{"compound": "elementary step CH3NCH* → CH3NC* + H* over the silicon-terminated (021) facet of C49-phase TiSi2 (axis convention a < c < b)", "method": "harmonic transition-state theory on r2SCAN+rVV10//rev-vdW-DF2", "remark": "the same calculation in rev-vdW-DF2 missed its lab check on barriers", "200 °C forward rate constant, log10(k/s⁻¹)": 5.9, "300 °C forward rate constant, log10(k/s⁻¹)": 7.1, "400 °C forward rate constant, log10(k/s⁻¹)": 7.9, "log10 of the reverse rate coefficient in s⁻¹ per surface site at 300 °C, for unit coverages of the reacting species": 8.9}
{"compound": "the reaction HCHO* → CH2* + O* on Ni/Si-terminated NiSi(010) (axes b < a < c)", "method": "harmonic transition-state theory on r2SCAN+rVV10//rev-vdW-DF2", "remark": "the same calculation in rev-vdW-DF2 missed its lab check on barriers", "200 °C forward rate constant, log10(k/s⁻¹)": -1.8, "300 °C forward rate constant, log10(k/s⁻¹)": 0.8, "400 °C forward rate constant, log10(k/s⁻¹)": 2.6, "log10 of the reverse rate coefficient in s⁻¹ per surface site at 300 °C, for unit coverages of the reacting species": -8.9, "log10 of the reaction probability per gas-surface collision at 300 °C": 0.0}
{"compound": "surface reaction Al(CH3)F_ads → AlF_ads + CH3_ads at the Al/Rh-terminated (110) surface of RhAl", "method": "harmonic transition-state theory on rev-vdW-DF2", "remark": "this method missed its lab check on barriers", "200 °C forward rate constant, log10(k/s⁻¹)": 5.2, "300 °C forward rate constant, log10(k/s⁻¹)": 6.5, "400 °C forward rate constant, log10(k/s⁻¹)": 7.4, "log10 of the reverse rate coefficient in s⁻¹ per surface site at 300 °C, for unit coverages of the reacting species": 8.2}
{"compound": "SiHCl* dissociation to SiH* + Cl* at the (111) surface of rhodium", "method": "harmonic transition-state theory on optB88-vdW//rev-vdW-DF2", "remark": "the same calculation in rev-vdW-DF2 missed its lab check on barriers", "200 °C forward rate constant, log10(k/s⁻¹)": 11.7, "300 °C forward rate constant, log10(k/s⁻¹)": 11.9, "400 °C forward rate constant, log10(k/s⁻¹)": 12.0, "log10 of the reverse rate coefficient in s⁻¹ per surface site at 300 °C, for unit coverages of the reacting species": 8.5}
{"compound": "the reaction Si2H6* → 2 SiH3* on Sc/Si-terminated ScSi(010) (axes c < a < b)", "method": "harmonic transition-state theory on optB88-vdW//rev-vdW-DF2", "remark": "the same calculation in rev-vdW-DF2 missed its lab check on barriers; the barrier may be too low, as DFT didn't follow the whole path; an earlier saddle may be higher; the saddle is mainly another motion than the bond's breaking", "200 °C forward rate constant, log10(k/s⁻¹)": 8.1, "300 °C forward rate constant, log10(k/s⁻¹)": 9.0, "400 °C forward rate constant, log10(k/s⁻¹)": 9.7, "log10 of the reverse rate coefficient in s⁻¹ per surface site at 300 °C, for unit coverages of the reacting species": 5.5, "log10 of the reaction probability per gas-surface collision at 300 °C": 0.0}
{"compound": "the reaction Ir(CH2CHCH2)* → Ir* + CH2CHCH2* on Si-terminated IrSi(011) (axes b < a < c)", "method": "harmonic transition-state theory on rev-vdW-DF2", "remark": "this method missed its lab check on barriers; the surface itself rearranges; the barrier may be far too high, as the path may not begin at the reactant's lowest pose", "200 °C forward rate constant, log10(k/s⁻¹)": -3.7, "300 °C forward rate constant, log10(k/s⁻¹)": -0.7, "400 °C forward rate constant, log10(k/s⁻¹)": 1.3, "log10 of the reverse rate coefficient in s⁻¹ per surface site at 300 °C, for unit coverages of the reacting species": 6.4}
{"compound": "surface reaction CH2CC* → CHCC* + H* on the Si-terminated PtSi(011) surface (axes b < a < c)", "method": "harmonic transition-state theory on r2SCAN+rVV10//rev-vdW-DF2", "remark": "the same calculation in rev-vdW-DF2 missed its lab check on barriers; the barrier may be too low, as DFT didn't follow the whole path", "200 °C forward rate constant, log10(k/s⁻¹)": -4.8, "300 °C forward rate constant, log10(k/s⁻¹)": -1.7, "400 °C forward rate constant, log10(k/s⁻¹)": 0.5, "log10 of the reverse rate coefficient in s⁻¹ per surface site at 300 °C, for unit coverages of the reacting species": 3.3}
{"compound": "the reaction Ti(C6H6)2* → Ti(cyclo[CCHCHCHCHCH])(C6H6)* + H* on Al-terminated Al3Ti(110)", "method": "harmonic transition-state theory on r2SCAN+rVV10//rev-vdW-DF2", "remark": "the same calculation in rev-vdW-DF2 missed its lab check on barriers; may include the slab's own magnetism; the barrier may be too low, as DFT didn't follow the whole path", "200 °C forward rate constant, log10(k/s⁻¹)": 6.5, "300 °C forward rate constant, log10(k/s⁻¹)": 7.5, "400 °C forward rate constant, log10(k/s⁻¹)": 8.2, "log10 of the reverse rate coefficient in s⁻¹ per surface site at 300 °C, for unit coverages of the reacting species": 2.6, "log10 of the reaction probability per gas-surface collision at 300 °C": -3.0}
{"compound": "the reaction Ir(EtCp)* + O* → Ir* + cyclo[C(CH2CH3)(O)CHCHCHCH]* on Ir(211)", "method": "harmonic transition-state theory on optB88-vdW//rev-vdW-DF2", "remark": "the same calculation in rev-vdW-DF2 missed its lab check on barriers; the saddle is only one stage's, and another may be higher; DFT didn't follow the whole path", "log10 of the forward rate constant in site⁻¹ s⁻¹ at 200 °C and unit coverages": -17.1, "log10 of the forward rate constant in site⁻¹ s⁻¹ at 300 °C and unit coverages": -12.0, "log10 of the forward rate constant in site⁻¹ s⁻¹ at 400 °C and unit coverages": -8.5, "log10 of the reverse rate coefficient in s⁻¹ per surface site at 300 °C, for unit coverages of the reacting species": -2.7}
{"compound": "PF2O* dissociation to PF2* + O* at the (0001) surface of cobalt", "method": "harmonic transition-state theory on r2SCAN+rVV10//rev-vdW-DF2", "remark": "the same calculation in rev-vdW-DF2 missed its lab check on barriers", "200 °C forward rate constant, log10(k/s⁻¹)": -0.4, "300 °C forward rate constant, log10(k/s⁻¹)": 1.9, "400 °C forward rate constant, log10(k/s⁻¹)": 3.5, "log10 of the reverse rate coefficient in s⁻¹ per surface site at 300 °C, for unit coverages of the reacting species": 5.4}
{"compound": "the reaction Mo(PF2)2(PF3)3* → Mo(PF2)(PF3)3* + PF2* on Mo(110)", "method": "harmonic transition-state theory on optB88-vdW//rev-vdW-DF2", "remark": "the same calculation in rev-vdW-DF2 missed its lab check on barriers; a bond is so stretched that an adsorbate may be little more than its pieces; the path may not begin at the reactant's pose", "200 °C forward rate constant, log10(k/s⁻¹)": 9.3, "300 °C forward rate constant, log10(k/s⁻¹)": 9.9, "400 °C forward rate constant, log10(k/s⁻¹)": 10.4}
{"compound": "dissociation of adsorbed AlH(acac) into adsorbed AlH and adsorbed acac on Al/Ni-terminated NiAl(110)", "system": "acac: acetylacetonate", "method": "harmonic transition-state theory on RPBE//rev-vdW-DF2", "200 °C forward rate constant, log10(k/s⁻¹)": -4.9, "300 °C forward rate constant, log10(k/s⁻¹)": -1.7, "400 °C forward rate constant, log10(k/s⁻¹)": 0.5, "log10 of the reverse rate coefficient in s⁻¹ per surface site at 300 °C, for unit coverages of the reacting species": 9.1}
{"compound": "breakdown of CCCCC already adsorbed on Al-terminated θ-CuAl2(001) into co-products CCC* and C2*", "method": "harmonic transition-state theory on RPBE//rev-vdW-DF2", "remark": "the surface itself rearranges", "200 °C forward rate constant, log10(k/s⁻¹)": -4.8, "300 °C forward rate constant, log10(k/s⁻¹)": -1.8, "400 °C forward rate constant, log10(k/s⁻¹)": 0.3, "log10 of the reverse rate coefficient in s⁻¹ per surface site at 300 °C, for unit coverages of the reacting species": 3.6}
{"compound": "SiH2OC(CH3)(CHC(CH3)(O))(a) → SiHOC(CH3)(CHC(CH3)(O))(a) + H(a) on CoSi (100) with Co/Si termination", "method": "harmonic transition-state theory on r2SCAN+rVV10//rev-vdW-DF2", "remark": "the same calculation in rev-vdW-DF2 missed its lab check on barriers; the slab's lower magnetic state isn't used", "200 °C forward rate constant, log10(k/s⁻¹)": 8.9, "300 °C forward rate constant, log10(k/s⁻¹)": 9.8, "400 °C forward rate constant, log10(k/s⁻¹)": 10.4}
{"compound": "the reaction SiCl2I2* → SiClI2* + Cl* on Si-terminated tetragonal WSi2(112)", "method": "harmonic transition-state theory on rev-vdW-DF2", "remark": "this method missed its lab check on barriers; an adsorbate has partly split; further bonds break past the saddle", "200 °C forward rate constant, log10(k/s⁻¹)": 4.0, "300 °C forward rate constant, log10(k/s⁻¹)": 5.5, "400 °C forward rate constant, log10(k/s⁻¹)": 6.6}
{"compound": "Ru(tmm)(CO)3* dissociation to Ru(CO)3* + tmm* on the (10-15) facet of ruthenium", "system": "tmm: trimethylenemethane", "method": "harmonic transition-state theory on rev-vdW-DF2", "remark": "this method missed its lab check on barriers; an earlier saddle may be higher; it probably has a faster way to split; no saddle was found on the path", "200 °C forward rate constant, log10(k/s⁻¹)": 12.3, "300 °C forward rate constant, log10(k/s⁻¹)": 12.7, "400 °C forward rate constant, log10(k/s⁻¹)": 12.9, "log10 of the reverse rate coefficient in s⁻¹ per surface site at 300 °C, for unit coverages of the reacting species": 4.7, "log10 of the reaction probability per gas-surface collision at 300 °C": 0.0}
{"compound": "reaction Rh(Me-amd)(CO)2* → Rh(CO)2* + Me-amd* on Si-terminated MnP-type RhSi(011) (axes b < a < c)", "system": "Me-amd: N,N'-dimethylacetamidinate", "method": "harmonic transition-state theory on RPBE//rev-vdW-DF2", "remark": "no saddle, as the path falls straight to the products", "200 °C forward rate constant, log10(k/s⁻¹)": 11.3, "300 °C forward rate constant, log10(k/s⁻¹)": 11.5, "400 °C forward rate constant, log10(k/s⁻¹)": 11.7, "log10 of the reaction probability per gas-surface collision at 300 °C": 0.0}
{"compound": "surface dissociation step Ti(NH2)Br2* + * → Ti(NH)Br2* + H* on N/Ti-terminated TiN(100)", "method": "harmonic transition-state theory on optB88-vdW//rev-vdW-DF2", "remark": "the same calculation in rev-vdW-DF2 missed its lab check on barriers", "200 °C forward rate constant, log10(k/s⁻¹)": 3.2, "300 °C forward rate constant, log10(k/s⁻¹)": 4.9, "400 °C forward rate constant, log10(k/s⁻¹)": 6.0, "log10 of the reverse rate coefficient in s⁻¹ per surface site at 300 °C, for unit coverages of the reacting species": 6.1}
{"compound": "Ta(NH3)Br4* dissociation into TaBr4* + NH3* on the nitrogen-terminated (10-11) surface of ε-TaN", "method": "harmonic transition-state theory on rev-vdW-DF2", "remark": "this method missed its lab check on barriers", "200 °C forward rate constant, log10(k/s⁻¹)": 0.6, "300 °C forward rate constant, log10(k/s⁻¹)": 2.8, "400 °C forward rate constant, log10(k/s⁻¹)": 4.4, "log10 of the reverse rate coefficient in s⁻¹ per surface site at 300 °C, for unit coverages of the reacting species": -6.5}
{"compound": "elementary step AlBrI* + * → AlBr* + I* on Al3Ta(110) with Al termination", "method": "harmonic transition-state theory on optB88-vdW//rev-vdW-DF2", "remark": "the same calculation in rev-vdW-DF2 missed its lab check on barriers", "200 °C forward rate constant, log10(k/s⁻¹)": 6.6, "300 °C forward rate constant, log10(k/s⁻¹)": 7.6, "400 °C forward rate constant, log10(k/s⁻¹)": 8.3}
{"compound": "elementary step SiH3Cl* + * → SiH3* + Cl* on CoSi2(111) with Si termination", "method": "harmonic transition-state theory on optB88-vdW//rev-vdW-DF2", "remark": "the same calculation in rev-vdW-DF2 missed its lab check on barriers", "200 °C forward rate constant, log10(k/s⁻¹)": 3.3, "300 °C forward rate constant, log10(k/s⁻¹)": 4.8, "400 °C forward rate constant, log10(k/s⁻¹)": 5.8, "log10 of the reverse rate coefficient in s⁻¹ per surface site at 300 °C, for unit coverages of the reacting species": 0.5, "log10 of the reaction probability per gas-surface collision at 300 °C": -7.3}
{"compound": "Mo(CO)3* → Mo(CO)2* + CO* on Si-terminated tetragonal MoSi2(112)", "method": "harmonic transition-state theory on RPBE//rev-vdW-DF2", "200 °C forward rate constant, log10(k/s⁻¹)": 4.0, "300 °C forward rate constant, log10(k/s⁻¹)": 5.5, "400 °C forward rate constant, log10(k/s⁻¹)": 6.6, "log10 of the reverse rate coefficient in s⁻¹ per surface site at 300 °C, for unit coverages of the reacting species": 9.8}
{"compound": "surface reaction CHCHCCHCH(a) → CHCHC(a) + C2H2(a) over Ni-terminated Ni2Si(100) (δ phase, axes b < a < c)", "method": "harmonic transition-state theory on rev-vdW-DF2", "remark": "this method missed its lab check on barriers", "200 °C forward rate constant, log10(k/s⁻¹)": -1.2, "300 °C forward rate constant, log10(k/s⁻¹)": 1.3, "400 °C forward rate constant, log10(k/s⁻¹)": 3.0, "log10 of the reverse rate coefficient in s⁻¹ per surface site at 300 °C, for unit coverages of the reacting species": 4.8}
{"compound": "elementary step CO* -> C* + O* on the W(110) surface", "method": "harmonic transition-state theory on RPBE//rev-vdW-DF2", "200 °C forward rate constant, log10(k/s⁻¹)": 4.1, "300 °C forward rate constant, log10(k/s⁻¹)": 5.6, "400 °C forward rate constant, log10(k/s⁻¹)": 6.6, "log10 of the reverse rate coefficient in s⁻¹ per surface site at 300 °C, for unit coverages of the reacting species": -7.2, "log10 of the reaction probability per gas-surface collision at 300 °C": 0.0}
{"compound": "reaction Co(acac)3* + H* → Co(acac)2* + Hacac* on Al/Co-terminated CoAl(110)", "system": "Hacac: acetylacetone (enol), acac: acetylacetonate", "method": "harmonic transition-state theory on optB88-vdW//rev-vdW-DF2", "remark": "the same calculation in rev-vdW-DF2 missed its lab check on barriers; a lower minimum lies just before the saddle; DFT didn't follow the whole path", "log10 of the forward rate constant in site⁻¹ s⁻¹ at 200 °C and unit coverages": -3.5, "log10 of the forward rate constant in site⁻¹ s⁻¹ at 300 °C and unit coverages": -0.6, "log10 of the forward rate constant in site⁻¹ s⁻¹ at 400 °C and unit coverages": 1.5}
{"compound": "the reaction CHCC* → CCC* + H* on Si-terminated ZrSi2(021) (axes c < a < b)", "method": "harmonic transition-state theory on RPBE//rev-vdW-DF2", "200 °C forward rate constant, log10(k/s⁻¹)": -1.3, "300 °C forward rate constant, log10(k/s⁻¹)": 1.2, "400 °C forward rate constant, log10(k/s⁻¹)": 3.0, "log10 of the reverse rate coefficient in s⁻¹ per surface site at 300 °C, for unit coverages of the reacting species": 4.6}
{"compound": "reaction Mo((CH3)3CN)* → Mo(CH3C(CH2)(CH3)N)* + H* on Si-terminated Mo5Si3(110)", "method": "harmonic transition-state theory on optB88-vdW//rev-vdW-DF2", "remark": "the same calculation in rev-vdW-DF2 missed its lab check on barriers", "200 °C forward rate constant, log10(k/s⁻¹)": -8.5, "300 °C forward rate constant, log10(k/s⁻¹)": -4.8, "400 °C forward rate constant, log10(k/s⁻¹)": -2.2, "log10 of the reverse rate coefficient in s⁻¹ per surface site at 300 °C, for unit coverages of the reacting species": -5.2}
{"compound": "the reaction CHCCHC* → CCHCC* + H* on Al/Ir-terminated IrAl(110)", "method": "harmonic transition-state theory on rev-vdW-DF2", "remark": "this method missed its lab check on barriers; a much lower path may exist", "200 °C forward rate constant, log10(k/s⁻¹)": 1.3, "300 °C forward rate constant, log10(k/s⁻¹)": 3.5, "400 °C forward rate constant, log10(k/s⁻¹)": 5.1, "log10 of the reverse rate coefficient in s⁻¹ per surface site at 300 °C, for unit coverages of the reacting species": 4.7}